Q: What does harmonic transition-state theory on rev-vdW-DF2 give for decomposition of adsorbed TiH(NH$_2$)Cl to adsorbed TiHCl and adsorbed NH$_2$ on N/Ti-terminated TiN(100) (remark: this method missed its lab check on barriers)?
A: The log10 of the forward rate constant in s⁻¹ (200 °C) is -4.0, the log10 of the forward rate constant in s⁻¹ (300 °C) is -1.1, the log10 of the forward rate constant in s⁻¹ (400 °C) is 0.9 and the log10 of the backward rate constant in s⁻¹ (300 °C, per site at unit coverages) is 10.9.

Q: What does r²SCAN+rVV10 give for wurtzite-type Al$_{0.75}$Sc$_{0.25}$N substituted with magnesium on 6.25% of the cation sites and compensating nitrogen vacancies on 2.08% of the nitrogen sites (stress-free, one quasi-random Al33Sc12Mg3N47 cell)?
A: The mean Born effective charge of N (perpendicular to c) is -2.70 e and the mean Born effective charge of N (along c) is -2.86 e.

Q: What does r2SCAN give for H interstitial in amorphous In-Zn-O (In:Zn = 1:2) (charge -1, as a hydroxyl whose O is bonded to Zn at 1.93 Å, Zn at 2.00 Å, with the next O 2.61 Å from H) (remark: a learned potential made the glass; this method's wavenumbers just missed their lab check)?
A: The harmonic O-H stretch wavenumber is 3787 cm-1, the O-H bond length is 0.962 Å and the Bader charge of H is 0.54 e.

Q: What does rev-vdW-DF2//r²SCAN+rVV10 give for the removal of one surface atom as NH3(g) on HF-covered GaN(10$\bar{1}$0) (4.1 HF/nm², initially bare) (0.99 nm² cell) (remark: not checked against measurements; an upper bound)?
A: The removal energy (at the easiest site found, with any ligands taken from the surface) is 5.91 eV.